cubic LaNi$_{7}$Pt$_{56}$ (space group Fm-3m) by r²SCAN -> magnetic moment per atom 0.32 μB/atom
cubic Cs$_{2}$NaBiCl$_{6}$ (space group Fm-3m) by a fit to the RPA's screening (on r2SCAN's bands) -> inverse screening length 1.22 Å⁻¹
hexagonal La$_{5}$Sn$_{3}$C (space group P6$_{3}$/mcm) by r²SCAN -> largest atomic magnetic moment 0.08 Bohr magnetons, saturation magnetization 0.04 T, absolute spin polarisation at the Fermi level 50 %
rhombohedral NaScS$_{2}$ (space group R-3m) by DD-r2SCANH -> calculated E$_{g}$ 3.21 eV
triclinic Cu$_{14}$MgHg$_{6}$In$_{13}$BS$_{35}$ (space group P1) by r2SCANh -> magnetic moment per atom 0.00 μB/atom
orthorhombic Ac$_{3}$BC$_{2}$N (space group Cmcm), (011) surface by r²SCAN (remark: perhaps lowered by a distortion) -> E$_{surf}$ 0.66 J m⁻²
rhombohedral Bi$_{2}$GeS$_{4}$ (space group R-3m) by the study of doping limits (r2SCAN+rVV10, against HSE06's band edges) -> n-type doping limit below the conduction band minimum 0.62 eV, p-type pinning level E$_{pin}$ − E$_{VBM}$ 1.11 eV
zinc-blende SiC, (110) surface, slab: large by the study of adsorption in HSE06 (starting from r2SCAN's structures) (remark: at this coverage) -> energy of hydrogen adsorption with the Heyd–Scuseria–Ernzerhof (HSE06) functional -1.07 eV